{"compound": "Ti2ZnO", "space_group": "Cmcm", "method": "SevenNet-l3i5 (machine-learned potential)", "formation energy [eV per atom]": -1.31}
{"compound": "Sc₅Sb₄Se", "space_group": "Immm", "method": "DFT (LDA)", "remark": "doubtful: it includes the strain energy of another functional's geometry", "formation energy [eV per atom]": -1.18}
{"compound": "TaAu₅", "space_group": "C2/m", "method": "optPBE-vdW", "remark": "doubtful: it includes the strain energy of another functional's geometry", "formation energy [eV per atom]": 0.02}
{"compound": "Mg₃Y₃Pt₂Al", "space_group": "P6̄2m", "method": "hybrid DFT (HSE06)", "remark": "doubtful: it includes the strain energy of another functional's geometry", "formation energy [eV per atom]": -0.77}
{"compound": "MnRhTe", "space_group": "F4̄3m", "method": "DFT (PBEsol)", "formation energy [eV per atom]": -0.16}
{"compound": "MoCo₃Al₂", "space_group": "P4/mmm", "method": "DFT (r2SCAN)", "formation energy [eV per atom]": -0.30}
{"compound": "ordered YPt₅Al₀.₅Ga₁.₅", "space_group": "Amm2", "method": "DFT (PBEsol)", "formation energy [eV per atom]": -0.89}
{"compound": "ordered In₀.₅Ga₀.₅S₀.₇₅Se₀.₂₅", "space_group": "Cm", "method": "SCAN", "remark": "doubtful: it includes the strain energy of another functional's geometry", "formation energy [eV per atom]": -0.67}
{"compound": "In₂Ga₄PAs₅", "space_group": "P3m1", "method": "optB86b-vdW", "remark": "doubtful: it includes the strain energy of another functional's geometry", "formation energy [eV per atom]": -0.24}
{"compound": "EuPtGe", "space_group": "P2₁3", "method": "MACE-MPA-0 (machine-learned potential)", "formation energy [eV per atom]": -0.93}
{"compound": "K₂NaGaH₆", "space_group": "Fm3̄m", "method": "hybrid DFT (HSE06)", "formation energy [eV per atom]": -0.16}
{"compound": "CaTaIr", "space_group": "P4/nmm", "method": "PET-OMAD-S (machine-learned potential)", "formation energy [eV per atom]": -0.38}
{"compound": "SrTiIr", "space_group": "P4/nmm", "method": "PET-OMAD-S (machine-learned potential)", "formation energy [eV per atom]": -0.48}
{"compound": "Ti2HfIr2CoAlGa", "space_group": "I212121", "method": "hybrid DFT (HSE06)", "formation energy [eV per atom]": -0.67}
{"compound": "Np₂NSb", "space_group": "R3̄m", "method": "MACE-MPA-0 (machine-learned potential)", "formation energy [eV per atom]": -0.57}
{"compound": "Ta3Se12I", "space_group": "P4/mnc", "method": "DFT (r2SCAN)", "formation energy [eV per atom]": -0.61}
{"compound": "SbAsSe₄", "space_group": "Cm", "method": "PET-MAD-S 1.6+D3(BJ) (machine-learned potential)", "formation energy [eV per atom]": -0.15}
{"compound": "TaWS₂Se₂", "space_group": "Cm", "method": "DFT (LDA)", "remark": "doubtful: it includes the strain energy of another functional's geometry", "formation energy [eV per atom]": -0.90}
{"compound": "Rb6Na2Au4BiSb3", "space_group": "Cm", "method": "DFT (PBEsol)", "formation energy [eV per atom]": -0.41}
{"compound": "TaMo", "space_group": "P4mm", "method": "PET-MAD-S 1.6 (machine-learned potential)", "formation energy [eV per atom]": -0.16}
{"compound": "Hf5TiSi6", "space_group": "C2", "method": "LAK", "remark": "doubtful: it includes the strain energy of another functional's geometry", "formation energy [eV per atom]": -0.74}
{"compound": "Lu₄SO₇", "space_group": "Cm", "method": "hybrid DFT (HSE06)", "formation energy [eV per atom]": -2.68}
{"compound": "PtCuAl", "space_group": "P3̄m1", "method": "r2SCAN+SOC", "remark": "doubtful: it includes the strain energy of another functional's geometry", "formation energy [eV per atom]": -0.65}
{"compound": "Ga8P4AsNSb2", "space_group": "Cm", "method": "DFT (r2SCAN)", "formation energy [eV per atom]": -0.27}